Q: What does r2SCAN+rVV10 give for Tl3LaCe2Se6 in C2/m?
A: The electrons per atom (filled shells, Ce 5d) is 1.7, the electrons per atom (filled shells, Ce 4f) is 1.2, the band centre from the valence band top (filled shells, Ce 4f) is -0.19 eV, the electrons per atom (filled shells, Se 4p) is 4.6 and the band centre from the valence band top (filled shells, Se 4p) is -2.70 eV.

Task: estimate the r2SCAN meta-GGA result for Ti6SiAs2 in P-62m.
Answer: electrons per atom (filled shells, As 4p) 3.9 and band centre from the Fermi level (filled shells, As 4p) -4.33 eV

Q: What does r2SCAN meta-GGA give for Mg₂Rb₂O₃ in P2₁/c?
A: The electrons per atom (filled shells, Rb 4p) is 6.0, the band centre from the valence band top (filled shells, Rb 4p) is -9.76 eV, the electrons per atom (filled shells, O 2p) is 5.5 and the band centre from the valence band top (filled shells, O 2p) is -1.13 eV.

Task: estimate the r2SCAN meta-GGA result for LaPO₄ in P2₁/c.
Answer: electrons per atom (filled shells, O 2p) 4.9 and band centre from the valence band top (filled shells, O 2p) -2.44 eV

Task: estimate the r2SCAN+rVV10 result for C24H26O6S2 in P-1.
Answer: electrons per atom (filled shells, S 3p) 2.7 and band centre from the valence band top (filled shells, S 3p) -4.58 eV

Task: estimate the r2SCAN meta-GGA result for Ru₂ScY₂ in Immm.
Answer: electrons per atom (filled shells, Y 4d) 1.9, band centre from the Fermi level (filled shells, Y 4d) -1.84 eV, electrons per atom (filled shells, Sc 3d) 1.7, band centre from the Fermi level (filled shells, Sc 3d) -1.67 eV, electrons per atom (filled shells, Ru 4d) 7.6 and band centre from the Fermi level (filled shells, Ru 4d) -1.76 eV

Task: estimate the r2SCAN meta-GGA result for PtYAsO in P4/nmm.
Answer: electrons per atom (filled shells, As 4p) 3.5, band centre from the Fermi level (filled shells, As 4p) -4.65 eV, electrons per atom (filled shells, O 2p) 4.9 and band centre from the Fermi level (filled shells, O 2p) -4.82 eV

Q: What does r2SCAN meta-GGA give for Ac₂O₆S in C2/c?
A: The electrons per atom (filled shells, O 2p) is 4.8 and the band centre from the valence band top (filled shells, O 2p) is -2.61 eV.

Q: What does r2SCAN+rVV10 give for C₁₂H₈FeMoN₂O₄ in P2₁/m?
A: The electrons per atom (filled shells, N 2p) is 3.3, the band centre from the valence band top (filled shells, N 2p) is -6.17 eV, the electrons per atom (filled shells, H 1s) is 0.6, the band centre from the valence band top (filled shells, H 1s) is -7.49 eV, the electrons per atom (filled shells, Fe 3d) is 6.0 and the band centre from the valence band top (filled shells, Fe 3d) is -3.91 eV.

Q: What does r2SCAN meta-GGA give for Ga₉HfSc₂ in P4/mmm?
A: The electrons per atom (filled shells, Sc 3d) is 2.1, the band centre from the Fermi level (filled shells, Sc 3d) is -2.36 eV, the electrons per atom (filled shells, Hf 5d) is 3.3, the band centre from the Fermi level (filled shells, Hf 5d) is -3.03 eV, the electrons per atom (filled shells, Ga 4s) is 1.1 and the band centre from the Fermi level (filled shells, Ga 4s) is -6.56 eV.

Task: estimate the r2SCAN meta-GGA result for BiAu₃ in R3̄m.
Answer: electrons per atom (filled shells, Au 5d) 9.7, band centre from the Fermi level (filled shells, Au 5d) -4.30 eV, electrons per atom (filled shells, Bi 6s) 2.0, band centre from the Fermi level (filled shells, Bi 6s) -10.99 eV, electrons per atom (filled shells, Bi 6p) 3.1 and band centre from the Fermi level (filled shells, Bi 6p) -3.17 eV

Q: What does r2SCAN+rVV10 give for BaCa5As4 in C2/m?
A: The electrons per atom (filled shells, Ba 5p) is 6.0, the band centre from the valence band top (filled shells, Ba 5p) is -13.16 eV, the electrons per atom (filled shells, As 4s) is 1.8, the band centre from the valence band top (filled shells, As 4s) is -9.69 eV, the electrons per atom (filled shells, As 4p) is 5.0 and the band centre from the valence band top (filled shells, As 4p) is -1.64 eV.